Computed values

Q: What does MACE-MPA-0 (machine-learned potential) give for Ba₃PbS₄ in Pm-3m?
A: The E_f is -1.68 eV per atom.